optB88-vdW gives Ca2AgPdZn (C2/c) (remark: doubtful: it includes the strain energy of another functional's geometry) an energy of mixing from Ca2Pd2Zn and Ca2Ag2Zn in the Immm structure of 8.832 meV/atom.